crystal, space group, functional, formation energy [eV per atom]
RbCsO, F-43m, PBEsol, -1.0
Sc4PtAg3, #123, r2SCAN+SOC, -0.6